At the RPBE level, the Σ3 (111)[1-10] symmetric tilt CSL boundary in CsCl-type NiAl with Ni substituted by Cu (one segregated atom for every 0.57 nm² of boundary) (remark: not checked against measurements) shows an E<sub>seg</sub>,min (from a substitutional site in bulk NiAl, negative if bound) of -0.19 eV.